{"formula": "unmodified β-Si3N4(0001) surface", "case": "etch step *NH2 + *NH → *N + NH3(g) (NH3 forming from NH2 and a neighbouring NH; once the site has reacted with 3 HF), simulation cell with a 1.50 nm² cross-section parallel to the surface", "xc": "r²SCAN+rVV10", "remark": "not checked against measurements; the initial surface may have a lower form; the surface is metastable, as it has a lower form", "activation barrier [eV]": 1.05, "reverse barrier (from the adsorbed products) [eV]": 1.27, "overall barrier (largest rise from any state to a later one, desorption included) [eV]": 2.47}
{"formula": "amorphous InGaZnO4 of low density (4.75 g/cm³)", "case": "O atom (bonded to 1 In and 2 Ga; 2.91 Å from the defect) at an O vacancy holding one H (charge -1; as H on metal; the missing O was bonded to 1 In, 1 Ga and 2 Zn; nearest metals Zn at 1.7 Å, Ga at 2.0 Å, Zn at 2.3 Å, In at 2.5 Å and Zn at 3.2 Å)", "xc": "LAK on r²SCAN geometries", "remark": "such values missed their lab check; a learned potential made the glass; it may ionize in a larger cell; metals trap two of the electrons, and in HSE06 such forms are almost never as stable as charge +1", "quadrupole coupling C_Q of ¹⁷O [MHz]": 5.76}
{"formula": "amorphous SiO2 with 4.1 OH per nm²", "case": "reaction O-[C3H9Si]* + Ir(acac)3 → O-Ir(acac)2* + [C3H9Si]acac (Ir(acac)3 = tris(acetylacetonato)iridium) at a full inhibitor layer of (dimethylamino)trimethylsilane (bound by SiMe3(NMe2) + H* → SiC3H9* + C2H7N; 2.8 per nm²), less one molecule per cell,, 1.45 nm² cell", "xc": "rev-vdW-DF2//r²SCAN+rVV10", "remark": "not checked against measurements; one patch of a glass that a learned potential made; the slab has a lower form", "reaction energy (from the separated reactants to the adsorbed products) [eV]": 1.93, "reaction energy (from the separated reactants to the separated products) [eV]": 2.38}
{"formula": "wurtzite GaN with Ca on 8.33% of the cation sites and Hf on 8.33% of the cation sites", "case": "(0001) film at -2% biaxial strain, one quasi-random Ga40Ca4Hf4N48 cell, single domain", "xc": "DFT (r2SCAN)", "remark": "not checked against measurements", "elastic constant C11 [GPa]": 321, "elastic constant C12 [GPa]": 152, "elastic constant C13 [GPa]": 114, "elastic constant C33 [GPa]": 335, "elastic constant C44 [GPa]": 73}
{"formula": "Ru9Zn7Sb8 (ruthenium zinc antimonide)", "sg": "Fm-3m, no. 225", "case": "r2SCAN-optimized geometry", "xc": "DFT (PBEsol)", "ballistic conductance per area (across the (001) plane) [×10¹⁵ S/m²]": 0.203, "ballistic conductance per area (across the (110) plane) [×10¹⁵ S/m²]": 0.198, "ballistic conductance per area (across the (111) plane) [×10¹⁵ S/m²]": 0.202}
{"formula": "an O vacancy near the interface of amorphous ZrO2 on amorphous Al2O3", "case": "1.8 Å into the amorphous ZrO2 from interface 1, total charge +1, reaction: H in the O vacancy → the vacancy + H on a nearby anion", "xc": "hybrid DFT (HSE06)", "remark": "one path at one site in one model; an end point may not be fully relaxed; the products have a lower arrangement; not checked against measurements", "reverse barrier [eV]": 0.23}
{"formula": "single O2 molecule in an interstitial position in amorphous Ga2O3", "case": "site next to a void, relaxing at q = 0 to triplet O2 with no O–metal bonds, Fermi level at the CBM, referenced to gas-phase O2", "xc": "HSE06 (relaxed in HSE06)", "remark": "a learned potential made the glass; not checked against measurements, and a related check on crystals missed; without dispersion; one site in one model", "formation energy (charge 0) [eV]": 1.40, "formation energy (charge -1) [eV]": 0.30, "formation energy (charge -2) [eV]": -0.73}
{"formula": "Al on Ru's site in amorphous Ru46W28N26", "case": "mean over sites", "xc": "DFT (r2SCAN)", "remark": "not checked against measurements; a learned potential made the glass; only 2 sites gave a value; sites were chosen for an easy hop of the host's atom", "binding energy to a neighbouring Ru vacancy (positive if they attract) [eV]": 0.24}
{"formula": "diamond cubic silicon", "sg": "Fd-3m, no. 227", "case": "vanadium substitutional, charge 0, spin 1/2, about D2d symmetry, nucleus: V with 4 Si at 2.45 to 2.46 Å, part of the defect and with the most spin", "xc": "DD-PBE0 on HSE06 geometries", "remark": "not checked against measurements; the ground state is unsure; sensitive to the k-mesh", "quadrupole coupling eQVzz/h of ⁵¹V [MHz]": -4.89}
{"formula": "O absorbed interstitially just under the Si-terminated (112) surface of WSi2 (tetragonal)", "case": "8 O* per cell, areal density 9.7 nm⁻², weakest-binding one moved to its minimum-energy site in the first 2.15 Å under the surface, other O* staying adsorbed", "xc": "rev-vdW-DF2", "remark": "the layer reconstructs the surface, and other reconstructions may be lower; metastable, as a structure with another adatom moved lies lower", "height of O above the clean surface's top atoms [Å]": -0.40, "distance from O to the nearest Si [Å]": 1.78, "distance from O to the nearest W [Å]": 2.19, "distance from O to the nearest other O of the layer [Å]": 2.56, "Bader charge of O [e]": -1.58}
{"formula": "glassy Sc2O3", "case": "reaction Sc-O + H2O → Sc-OH + H-O of one molecule with one Sc-O bond, at one 2.31 Å bond picked as typical, with the attacked Sc bonded to 7 O, and the leaving O to 4 Sc at angles of 90°, 100° and 132° to the bond, at the transition state", "xc": "r²SCAN+rVV10", "remark": "a learned potential made the glass; other bonds change too; a higher saddle may lie on the way", "Bader charge of the attacked Sc [e]": 2.08, "Bader charge of the leaving O [e]": -1.41, "Bader charge of the molecule's O [e]": -1.33, "Bader charge of the transferred H [e]": 0.60}
{"formula": "SiMe3(NHSiMe3) adsorbed on 4H-SiC(0001), with one H on each top Si atom", "case": "non-dissociative adsorption, θ = 0.64 nm⁻²", "xc": "r²SCAN+rVV10", "shortest nonbonded distance from adsorbate H to surface H [Å]": 2.32}
{"formula": "cyclo[C(CH2CH3)(O)CHCCHCH] surface species on iridium (211)", "xc": "RPBE//rev-vdW-DF2", "remark": "the same calculation in rev-vdW-DF2 missed its lab check", "formation energy (against CH4(g), H2O(g) and H2(g)) [eV]": 8.56}
{"formula": "tetragonal PbTiO3", "sg": "P4mm", "case": "H on O's site, on the 1b site with 1 Ti neighbours at a mean 1.76 Å", "xc": "r²SCAN with HSE06 band edges + a polaron self-interaction correction", "remark": "the host's gap is unsure; this method missed its lab check", "transition level above valence band (+1/0) [eV]": 2.60, "transition level below conduction band (+1/0) [eV]": 0.46}
{"formula": "gas-phase silylation Mo((CH3)3CN)2(N(CH3)2)2 + Si2H6 → Mo((CH3)3CN)2(N(CH3)2)(SiH3) + SiH3N(CH3)2", "xc": "PW6B95-D3(BJ)//ωB97X-D3(BJ)", "remark": "not checked against measurements", "reaction enthalpy at 298 K [kJ/mol]": -20.8}
{"formula": "a-In–Ga–Zn–O with cation ratio In:Ga:Zn = 4:2:3", "case": "In atom (bonded to 5 O; to 6 O without the defect; 2.19 Å from the defect) at an O vacancy (charge 0; the missing O was bonded to 3 In and 1 Zn; nearest metals In at 1.9 Å, In at 2.2 Å, Zn at 2.3 Å, In at 2.3 Å and Zn at 3.2 Å)", "xc": "DFT (r2SCAN)", "remark": "such values missed their lab check, which had only other elements; a learned potential made the glass; it may ionize in a larger cell", "quadrupole coupling C_Q of ¹¹⁵In [MHz]": 276, "field-gradient asymmetry η": 0.87}
{"formula": "the gas-phase reaction SnH3(NHtBu) → SnH2 + tBuNH2", "xc": "transition-state theory on ωB97M-V//PBE0-D3(BJ)", "remark": "not checked against measurements", "log10 of the high-pressure rate constant in s⁻¹ (200 °C)": -9.1, "log10 of the high-pressure rate constant in s⁻¹ (300 °C)": -5.1, "log10 of the high-pressure rate constant in s⁻¹ (400 °C)": -2.4}
{"formula": "OH-terminated amorphous HfO2 (6.7 OH nm⁻²)", "case": "reaction [C2H5O]* + HfI4 → I* + [C2H5O]HfI3 at a full inhibitor layer of ethanol (bound by EtOH + OH* → C2H5O* + H2O; 5.9 per nm²), cell footprint 1.19 nm², gas pressure set to 10 Pa", "xc": "transition-state theory on rev-vdW-DF2//r²SCAN+rVV10", "remark": "not checked against measurements; from a constrained structure, not a true saddle; in the adsorbed product the ligand only bridges to the surface; one patch of a glass that a learned potential made; other bonds change too; the products lie above the transition state; with estimated vibrations", "log10 of the net rate per site in s⁻¹, ignoring competing reactions (150 °C)": -3.2, "log10 of the net rate per site in s⁻¹, ignoring competing reactions (250 °C)": -3.0, "log10 of the net rate per site in s⁻¹, ignoring competing reactions (350 °C)": -2.8}
{"formula": "cubic indium oxide", "case": "point defect Cl_O", "xc": "r²SCAN with HSE06 band edges + a hydrogenic model with r²SCAN's band mass", "remark": "the host's gap may be too narrow; this method missed its lab check", "transition level above valence band (+1/0) [eV]": 2.58, "transition level below conduction band (+1/0) [eV]": 0.03}
{"formula": "amorphous In-Ga-Zn oxide (In:Ga:Zn = 1:4:1)", "case": "Ga atom (bonded to 4 O; 2.90 Å from the defect) at an O vacancy (charge +2; the missing O was bonded to 1 In and 2 Ga; nearest metals Ga at 2.4 Å, In at 2.5 Å, Ga at 2.9 Å, Ga at 2.9 Å and Ga at 3.3 Å)", "xc": "DFT (r2SCAN)", "remark": "such values missed their lab check; a learned potential made the glass", "quadrupole coupling C_Q of ⁷¹Ga [MHz]": -10.9, "field-gradient asymmetry η": 0.58}
{"formula": "Ru(0001) with adsorbed CH2 and no other surface species or termination layer", "case": "non-dissociative adsorption, θ = 0.99 nm⁻²", "xc": "r²SCAN+rVV10", "net Bader charge on the adsorbate [e]": -0.49, "work function change on adsorption [eV]": -0.24, "magnitude of the adsorbate's Hirshfeld spin moment [μB]": 0.00}
{"formula": "Gd+Ta co-substituted ZrO2 with the tetragonal P42/nmc structure (cation-site fractions: 6.25% Gd, 6.25% Ta)", "case": "relaxed lattice parameters and positions (zero stress), one Zr28Gd2Ta2O64 SQS, no configurational averaging", "xc": "DFT-LDA", "remark": "not checked against measurements", "shortest edge of the pseudocubic cell [Å]": 5.041, "middle edge of the pseudocubic cell [Å]": 5.067, "longest edge of the pseudocubic cell [Å]": 5.109}
{"formula": "gas-phase ion-pair formation e⁻ + AlCl(NHtBu) → AlCl⁻ + NHtBu⁺ (rearranged) + e⁻", "xc": "PBE0-D3(BJ)//ωB97X-D3(BJ)", "remark": "not checked against measurements", "thermochemical threshold energy at 0 K [eV]": 6.94}
{"formula": "Al2O3/In0.5Ga0.5As(001) stack (As-terminated substrate)", "case": "In atom (bonded to 4 As at 2.58 to 2.84 Å; 2.3 Å into the In0.5Ga0.5As from the interface) in a stack", "xc": "PBEsol ΔSCF on HSE06 geometries", "remark": "atoms' shifts narrowly missed their lab check; one small model of the interface; the alloy is an ordered stand-in", "core-level In 3d binding-energy shift (relative to the mean line inside the In0.5Ga0.5As) [eV]": 0.07, "initial-state part of the In 3d shift (relative to the mean line inside the In0.5Ga0.5As) [eV]": 0.07, "final-state (screening) part of the In 3d shift (relative to the mean line inside the In0.5Ga0.5As) [eV]": 0.00}
{"formula": "gas-phase dissociation HfCp2H → HfCpH + Cp", "xc": "r²SCAN-D4//ωB97X-D3(BJ)", "remark": "not checked against measurements; a ground state's spin is unsure; a structure keeps a stray imaginary mode", "bond dissociation energy at 0 K [eV]": 4.82}
{"formula": "OH-terminated amorphous Ta2O5 (4.7 OH nm⁻²)", "case": "reaction [C2H5O]* + MoCl5 → Cl* + [C2H5O]MoCl4 at a full inhibitor layer of ethanol (bound by EtOH + OH* → C2H5O* + H2O; 4.7 per nm²), cell footprint 1.27 nm²", "xc": "optB88-vdW//r²SCAN+rVV10", "remark": "not checked against measurements; one patch of a glass that a learned potential made; the slab has a lower form", "reaction energy (from the separated reactants to the separated products) [eV]": -0.07}
{"formula": "one O atom replacing one Si atom 3.0 Å under the Si-terminated (111) face of NiSi2", "case": "O displaced from the lattice site after relaxation", "xc": "BEEF-vdW on rescaled rev-vdW-DF2 geometries", "remark": "the same calculation in rev-vdW-DF2 missed its lab check on pure metals", "substitution energy (O taken from gaseous H2O minus H2, Si returned to solid Si) [eV]": 1.60, "segregation energy (from the like site 4.6 Å deep, negative if this site is favored) [eV]": -0.01}
{"formula": "Cu_i in amorphous Si4O5N2", "case": "averaged over the lowest-energy site in each cell", "xc": "PBEsol on r²SCAN geometries", "remark": "not checked against measurements; a learned potential made the glass; inside a band", "transition level above valence band (+2/+1) [eV]": -0.64}
{"formula": "wurtzite GaN with Sc on 16.7% of the cation sites", "case": "(0001) film at +1% biaxial strain, one quasi-random Ga40Sc8N48 cell, uniform polarization reversal through the layered hexagonal structure", "xc": "DFT (r2SCAN)", "remark": "the same calculation in r2SCAN+rVV10 missed its lab check; real films switch at far lower fields", "intrinsic coercive field from the path's steepest slope (forward) [MV/cm]": 31.9, "intrinsic coercive field from the path's steepest slope (backward) [MV/cm]": 32.1}
{"formula": "monoclinic zirconia", "sg": "P2_1/c, no. 14", "case": "point defect N_i, charge 0, spin 1/2, about C1 symmetry, nucleus: Zr with 7 O at 2.10 to 2.32 Å and 1 N at 2.20 Å, 2.2 Å from the atom with the most spin", "xc": "hybrid DFT (HSE06)", "remark": "this charge is never the stable one", "quadrupole coupling eQVzz/h of ⁹¹Zr [MHz]": 17.2, "field-gradient asymmetry η": 0.42, "net spin on the atom (in its Voronoi cell) [electrons]": -0.003, "net s spin on the atom (in its PAW sphere) [electrons]": -0.001, "net d spin on the atom (in its PAW sphere) [electrons]": -0.005}
{"formula": "wurtzite ZnO", "sg": "P63mc", "case": "Se on O's site", "xc": "DFT (r2SCAN)", "remark": "this charge state isn't settled", "distance from the Se atom to its nearest neighbour, Zn (charge +1) [Å]": 2.34, "displacement of the Se atom from the lattice site (charge +1) [Å]": 0.08}
{"formula": "alumina (Al2O3)", "sg": "R-3c, no. 167", "case": "corundum structure, uniaxial tension along [2-1-10], all other stress components relaxed", "xc": "DFT (r2SCAN)", "remark": "past the first instability in r2SCAN", "transverse strain (perpendicular to the load and to [01-10], at 15% tensile strain) [%]": -1.6, "transverse strain (perpendicular to the load and to [01-10], at 17.5% tensile strain) [%]": -1.6, "transverse strain (perpendicular to the load and to [01-10], at 20% tensile strain) [%]": -1.5}